DFT results

Q: What does r²SCAN give for the (11-20) surface of PdTeSe (P3m1) (9.8 Å film)?
A: The D(E) averaged from about 0.2 eV below to about 0.2 eV above E_F is 0.252 states/eV per atom.

Task: estimate the LDA result for the (1 0 0) surface of monoclinic CoGe (17.1 Å slab).
Answer: D(E) averaged from about 0.2 eV below to about 0.2 eV above E_F 0.699 states/eV per atom

Task: estimate the RPBE result for the (11-20) surface of AuAgAl (R3m) (7.4 Å slab).
Answer: D(E) averaged from about 0.2 eV below to about 0.2 eV above E_F 0.301 states/eV per atom

Q: What does PBEsol give for the (0 0 1) surface of Fe (Fm-3m) (13.6 Å slab) (remark: doubtful)?
A: The D(E) averaged from about 0.2 eV below to about 0.2 eV above E_F is 1.198 states/eV per atom, the spin polarization ratio near the Fermi energy is -16.21 % and the largest on-site spin moment is 2.569 Bohr magnetons.

Q: What does PBE give for HfCd (P4/nmm)?
A: The D(E) averaged from about 0.2 eV below to about 0.2 eV above E_F is 0.567 states/eV per atom.

Q: What does rev-vdW-DF2 give for the (10-10) surface of AuCuSn2 (P-3m1) (11.2 Å film)?
A: The D(E) averaged from about 0.2 eV below to about 0.2 eV above E_F is 0.465 states/eV per atom.

Q: What does r²SCAN give for the (1 0 0) surface of TiIrSi2 (Pmn2_1) (3.9 Å slab)?
A: The D(E) averaged from about 0.2 eV below to about 0.2 eV above E_F is 0.878 states/eV per atom.

Task: estimate the RPBE result for a (311) film of Al (about 11 Å thick, with Ag for the outermost Al) (remark: doubtful).
Answer: D(E) averaged from about 0.2 eV below to about 0.2 eV above E_F 0.391 states/eV per atom

Task: estimate the PBEsol result for Ni2GeSi (P21/m).
Answer: D(E) averaged from about 0.2 eV below to about 0.2 eV above E_F 0.314 states/eV per atom

Task: estimate the LDA result for Ti2CO (R-3m).
Answer: D(E) averaged from about 0.2 eV below to about 0.2 eV above E_F 0.397 states/eV per atom, Voigt–Reuss–Hill shear modulus 161.8 GPa, polycrystalline Young's modulus (Hill) 403.5 GPa, elastic stiffness coefficient c11 485.5 GPa, elastic stiffness coefficient c12 159.5 GPa and elastic stiffness coefficient c13 164.4 GPa

Q: What does PBE give for the (010) surface of RuRhCoAl3 (Amm2) (4.1 Å film)?
A: The D(E) averaged from about 0.2 eV below to about 0.2 eV above E_F is 1.086 states/eV per atom.

Task: estimate the PBEsol result for the (010) surface of CoNiAl5 (Cm) (5.6 Å film).
Answer: D(E) averaged from about 0.2 eV below to about 0.2 eV above E_F 0.621 states/eV per atom

Q: What does LDA give for ordered Mg0.8Cd0.2Ag (P4/mmm)?
A: The D(E) averaged from about 0.2 eV below to about 0.2 eV above E_F is 0.273 states/eV per atom.

Q: What does revPBE give for a slab model of the (001) surface of NbH (around 8 Å in thickness)?
A: The D(E) averaged from about 0.2 eV below to about 0.2 eV above E_F is 0.817 states/eV per atom.

Task: estimate the r²SCAN result for the (0 1 0) surface of ScCoSi (Pnma) (7.9 Å slab).
Answer: D(E) averaged from about 0.2 eV below to about 0.2 eV above E_F 0.843 states/eV per atom

Task: estimate the r²SCAN result for a slab model of the (110) surface of Nb (≈12 Å thick, Nb → Ni substitution at the outermost Nb sites).
Answer: D(E) averaged from about 0.2 eV below to about 0.2 eV above E_F 1.180 states/eV per atom